First-principles data

1. Cr1 Ni2 O9 P2 (Iba2, no. 45): PBE+U volume 13 Å³ per atom
2. Li$_2$AgAu intermetallic (Fm$\bar{3}$m, no. 225): DFT (r2SCAN) theoretical energy band gap 0.0 eV
3. Cs3YBr6 (Fm-3m), at 1.5 GPa: DFT (r2SCAN) electron band mass 0.71 m_e
4. ordered W$_{0.75}$Mo$_{0.25}$Te$_2$ (P$\bar{6}$m2, no. 187), +2.4% [11$\bar{2}$0] uniaxial strain: DFT (PBE) electron band mass 0.78 m_e
5. ordered Sn$_{0.5}$Ge$_{0.5}$Si$_2$N$_4$ (Pm, no. 6): PET-OMAD-S (machine-learned potential) formation energy from the elements -0.7 eV/atom
6. I1 Pb1 Sc1 Se2 (I$\bar{4}$m2, no. 119): MACE-MPA-0 (machine-learned potential) formation energy from the elements -1.0 eV/atom
7. Cl1 Cr2 P1 (R3m, no. 160): RPBE highest spin magnetic moment among all atomic sites 3.773 μB
8. yttrium gallium indium arsenide Y$_2$GaIn$_2$As (Amm2, no. 38): PET-MAD-S 1.6 (machine-learned potential) lowest zone-centre optic mode frequency (negative when imaginary) 43.64 cm-1
9. Fe$_2$Au$_3$Ni$_3$ intermetallic (P$\bar{4}$m2, no. 115): DFT (PBE) formation energy from the elements 0.1 eV/atom
10. strontium copper cobalt oxide Sr$_2$CuCoO$_6$ (P4/mmm, no. 123), -1% [100] uniaxial strain: DFT (PBEsol) magnetization M 0.3 μB/atom
11. NaSbO3 (P4/mbm): HSE03 theoretical E$_g$^dir 2.884 eV [experimental value: NaSbO3 (ilmenite, R-3): band gap = 3.6 eV]
12. silver gold oxide AgAuO (P4/mmm, no. 123): DFT (PBEsol) formation energy from the elements 0.2 eV/atom
13. SnSi4C5 (R3m): PET-MAD-S 1.6 (machine-learned potential) (remark: without LO-TO splitting) ω$_{max}$(Γ) 930 cm-1
14. Mg$_2$Cu$_3$Au intermetallic (R$\bar{3}$m, no. 166): DFT-LDA volumetric mass density 8.278 g cm⁻³, mean nearest-neighbour distance 2.597 Å, cell length a 4.864 Å, average Au-site bond length (6 nearest neighbors) 2.556 Å
15. fluorite-type CoSi2 (Fm-3m): DFT (PBE) density of electronic states g(E) within roughly 0.2 eV on either side of the Fermi level 0.351 states/eV per atom, mean magnitude of the group velocity on the Fermi surface 7.369 10⁵ m/s, Hill-averaged shear modulus G$_H$ 66.19 GPa, VRH Young's modulus 176.8 GPa, elastic stiffness coefficient c$_{11}$ 237.9 GPa, elastic stiffness coefficient c$_{12}$ 149.6 GPa [experimental value: Young's modulus = 160 GPa, C11 = 225 GPa (single crystal, 298 K, ultrasonic), C12 = 138 GPa (single crystal, 298 K, ultrasonic)]
16. rocksalt CaS (Fm$\bar{3}$m, no. 225), -1.2% isotropic strain within the (111) plane: PET-OMat-S (machine-learned potential) ΔE vs. the undeformed cell 2.481 meV per atom, average in-plane stress (σ$_{xx}$ + σ$_{yy}$)/2 (tensile > 0) -1.433 GPa
17. barium lead tin oxide BaPbSn$_2$O$_6$ (P4/mmm, no. 123), +1.6% [110] uniaxial strain: HSE06@PBE theoretical E$_g$^dir 3.398 eV
18. C1 Si9 (Cm, no. 8), ε = -3.6% along [001], all other strain components zero: DFT (r2SCAN) (remark: doubtful) density of electronic states g(E) within roughly 0.2 eV on either side of the Fermi level 0.025 states/eV per atom
19. indium gallium aluminum nitride InGaAlN$_3$ (Cm, no. 8): MACE-MPA-0 (machine-learned potential) formation energy from the elements -0.6 eV/atom
20. Ga2SeS (P-3m1): r2SCAN+rVV10 bulk modulus B$_0$ 34 GPa
21. tin selenide SnSe, atomically thin sheet: HSE06@PBE electron affinity (EA) 3.2 eV
22. bismuth indium gallium oxide BiInGa$_2$O$_6$ (P$\bar{3}$m1, no. 164): DFT-LDA volume 12 Å³ per atom
23. wurtzite ZnS, starting from the wurtzite structure: DFT (PBE) theoretical E$_g$^dir 2.078 eV [experimental value: band gap = 3.91 eV (2H, 2 K, gap at Gamma)]
24. Ga5As4Sb (R3m), -1% biaxial strain in the (10-10) plane: vdW-DF-C09 ΔE vs. the undeformed cell 1.795 meV per atom, average in-plane stress (σ$_{xx}$ + σ$_{yy}$)/2 (tensile > 0) -1.263 GPa
25. zincblende GaN (F$\bar{4}$3m, no. 216): hybrid DFT (HSE06) theoretical energy band gap 2.8 eV [experimental value: band gap = 3.3 eV (zincblende, low temperature)]
26. sodium lanthanum tungsten oxide NaLaW$_2$O$_8$ (I$\bar{4}$, no. 82): DFT (PBE) volume 14 Å³ per atom
27. PtNi3Ge2Si2 (P4mm), -3% biaxial strain in the (001) plane: SevenNet-l3i5 (machine-learned potential) ΔE vs. the undeformed cell 11.98 meV per atom, average in-plane stress (σ$_{xx}$ + σ$_{yy}$)/2 (tensile > 0) -4.912 GPa
28. strontium lead neodymium oxide SrPbNd$_4$O$_8$ (Amm2, no. 38), +1.5% isotropic strain within the (010) plane: hybrid DFT (HSE06) theoretical energy band gap 4.1 eV
29. MnCoPt$_4$Al$_2$ intermetallic (R$\bar{3}$m, no. 166), under 5 GPa pressure: DFT-LDA theoretical energy band gap 0.0 eV
30. lanthanum cobalt tin oxide La$_2$CoSnO$_6$ (Fm$\bar{3}$m, no. 225), under 10 GPa pressure: DFT (r2SCAN) density of electronic states g(E) within roughly 0.2 eV on either side of the Fermi level 0.574 states/eV per atom, spin polarization near E$_F$ -82.82 %, highest spin magnetic moment among all atomic sites 2.412 μB
31. rocksalt RbF, -3% isotropic strain within the (110) plane: DFT (PBEsol) electron band mass 0.47 m_e
32. Hf1 Pt1 Se2 Te2 (Pm, no. 6), -1.5% isotropic strain within the (100) plane: PBE+D3(BJ) volume 24 Å³ per atom